Simulation summary

Formula	Symmetry	Case	Method	Remark	Lowest principal value of the elastic dipole (positive if it expands the crystal) (charge 0) [eV]	Middle principal value of the elastic dipole (positive if it expands the crystal) (charge 0) [eV]	Highest principal value of the elastic dipole (positive if it expands the crystal) (charge 0) [eV]
HfZrO4	Pc, monoclinic	tungsten at the hafnium position (WHf), atomically ordered alloy, global-minimum geometry for each charge state q	DFT-HSE06	the supercell may bias an open shell's anisotropy; not checked against measurements	-4.3	-3.3	-3.0